{"compound": "gas-phase reaction In(NEtMe)3 + NH3 → In(NH2)(NEtMe)2 + HNEtMe", "method": "transition-state theory on r²SCAN-D4//PBE0-D3(BJ)", "remark": "not checked against measurements; the saddle lies below the separated products; the reactants first form a complex; the barrier from the reactants' complex may be much higher", "log10 of the rate per molecule in s⁻¹ under 100 Pa of the co-reactant (200 °C)": 6.2, "log10 of the rate per molecule in s⁻¹ under 100 Pa of the co-reactant (300 °C)": 5.5, "log10 of the rate per molecule in s⁻¹ under 100 Pa of the co-reactant (400 °C)": 5.0}
{"compound": "gas-phase reaction PdCp(allyl) + HF → PdCpF + propene", "method": "transition-state theory on CCSD(T)//PBE0-D3(BJ)", "remark": "not checked against measurements; the saddle lies below the separated products; a ground state's spin is unsure; the products need a change of spin; the barrier from the reactants' complex may be much higher", "log10 of the rate per molecule in s⁻¹ under 100 Pa of the co-reactant (200 °C)": -8.7, "log10 of the rate per molecule in s⁻¹ under 100 Pa of the co-reactant (300 °C)": -6.6, "log10 of the rate per molecule in s⁻¹ under 100 Pa of the co-reactant (400 °C)": -5.2}
{"compound": "gas-phase reaction Mo(NtBu)2(NMe2)2 + H2O → Mo(NtBu)2(NMe2)(OH) + HNMe2", "method": "transition-state theory on r²SCAN-D4//PBE0-D3(BJ)", "remark": "not checked against measurements; the barrier from the reactants' complex may be much higher", "log10 of the rate per molecule in s⁻¹ under 100 Pa of the co-reactant (200 °C)": 0.7, "log10 of the rate per molecule in s⁻¹ under 100 Pa of the co-reactant (300 °C)": 0.9, "log10 of the rate per molecule in s⁻¹ under 100 Pa of the co-reactant (400 °C)": 1.0}
{"compound": "the gas-phase reaction Pt(acac)2 + HF → PtF(acac) + Hacac", "system": "acac: acetylacetonato", "method": "transition-state theory on PBE0-D3(BJ)", "remark": "not checked against measurements; the saddle lies below the separated products; a lower saddle may have been missed; the barrier from the reactants' complex may be much higher", "log10 of the rate per molecule in s⁻¹ under 100 Pa of the co-reactant (200 °C)": -10.1, "log10 of the rate per molecule in s⁻¹ under 100 Pa of the co-reactant (300 °C)": -6.4, "log10 of the rate per molecule in s⁻¹ under 100 Pa of the co-reactant (400 °C)": -4.5}
{"compound": "gas-phase reaction Nb(OEt)5 + H2 → NbH(OEt)4 + EtOH", "method": "transition-state theory on r²SCAN-D4//PBE0-D3(BJ)", "remark": "not checked against measurements; the saddle lies below the separated products", "log10 of the rate per molecule in s⁻¹ under 100 Pa of the co-reactant (200 °C)": -7.9, "log10 of the rate per molecule in s⁻¹ under 100 Pa of the co-reactant (300 °C)": -5.9, "log10 of the rate per molecule in s⁻¹ under 100 Pa of the co-reactant (400 °C)": -4.5}
{"compound": "gas-phase reaction Pt(MeCp)Me3 + H2O → Pt(MeCp)Me2(OH) + CH4", "method": "transition-state theory on ωB97M(2)//PBE0-D3(BJ)", "remark": "not checked against measurements; the barrier from the reactants' complex may be much higher", "log10 of the rate per molecule in s⁻¹ under 100 Pa of the co-reactant (200 °C)": -18.9, "log10 of the rate per molecule in s⁻¹ under 100 Pa of the co-reactant (300 °C)": -15.2, "log10 of the rate per molecule in s⁻¹ under 100 Pa of the co-reactant (400 °C)": -12.5}
{"compound": "the gas-phase reaction Ir(hfac)(C2H4)2 + H2 → IrH(C2H4)2 + Hhfac", "system": "hfac: hexafluoroacetylacetonato", "method": "transition-state theory on ωB97M-V//PBE0-D3(BJ)", "remark": "not checked against measurements; the saddle lies below the separated products; oxidative addition wasn't searched", "log10 of the rate per molecule in s⁻¹ under 100 Pa of the co-reactant (200 °C)": -7.6, "log10 of the rate per molecule in s⁻¹ under 100 Pa of the co-reactant (300 °C)": -5.4, "log10 of the rate per molecule in s⁻¹ under 100 Pa of the co-reactant (400 °C)": -4.0}
{"compound": "gas-phase reaction Ge(OtBu)4 + HF → GeF(OtBu)3 + tBuOH", "method": "transition-state theory on ωB97M(2)//PBE0-D3(BJ)", "remark": "not checked against measurements; the barrier from the reactants' complex may be much higher", "log10 of the rate per molecule in s⁻¹ under 100 Pa of the co-reactant (200 °C)": -2.4, "log10 of the rate per molecule in s⁻¹ under 100 Pa of the co-reactant (300 °C)": -1.5, "log10 of the rate per molecule in s⁻¹ under 100 Pa of the co-reactant (400 °C)": -0.9}
{"compound": "gas-phase reaction Zr(NMe2)4 + NH3 → Zr(NH2)(NMe2)3 + HNMe2", "method": "transition-state theory on ωB97M-V//PBE0-D3(BJ)", "remark": "not checked against measurements; the barrier from the reactants' complex may be much higher", "log10 of the rate per molecule in s⁻¹ under 100 Pa of the co-reactant (200 °C)": 0.3, "log10 of the rate per molecule in s⁻¹ under 100 Pa of the co-reactant (300 °C)": 0.6, "log10 of the rate per molecule in s⁻¹ under 100 Pa of the co-reactant (400 °C)": 0.9}
{"compound": "gas-phase reaction Al(tBu)3 + H2O → Al(tBu)2(OH) + isobutane", "method": "transition-state theory on CCSD(T)//PBE0-D3(BJ)", "remark": "not checked against measurements; the reactants first form a complex; the barrier from the reactants' complex may be much higher", "log10 of the rate per molecule in s⁻¹ under 100 Pa of the co-reactant (200 °C)": 3.4, "log10 of the rate per molecule in s⁻¹ under 100 Pa of the co-reactant (300 °C)": 3.2, "log10 of the rate per molecule in s⁻¹ under 100 Pa of the co-reactant (400 °C)": 3.1}
{"compound": "the gas-phase reaction SiMe3(OMe) + NH3 → SiMe2(NH2)(OMe) + CH4", "method": "transition-state theory on PBE0-D3(BJ)", "remark": "not checked against measurements; the barrier from the reactants' complex may be much higher", "log10 of the rate per molecule in s⁻¹ under 100 Pa of the co-reactant (200 °C)": -18.6, "log10 of the rate per molecule in s⁻¹ under 100 Pa of the co-reactant (300 °C)": -15.0, "log10 of the rate per molecule in s⁻¹ under 100 Pa of the co-reactant (400 °C)": -12.4}
{"compound": "gas-phase reaction P(OtBu)3 + H2O → P(OH)(OtBu)2 + tBuOH", "method": "transition-state theory on r²SCAN-D4//PBE0-D3(BJ)", "remark": "not checked against measurements; the barrier from the reactants' complex may be much higher", "log10 of the rate per molecule in s⁻¹ under 100 Pa of the co-reactant (200 °C)": -15.5, "log10 of the rate per molecule in s⁻¹ under 100 Pa of the co-reactant (300 °C)": -12.4, "log10 of the rate per molecule in s⁻¹ under 100 Pa of the co-reactant (400 °C)": -10.3}